Task: estimate the DFT (LDA) result for Lu2FeNi3B4C2 [C222].
Answer: Fe–neighbour distance averaged over the 4 closest atoms 1.969 Å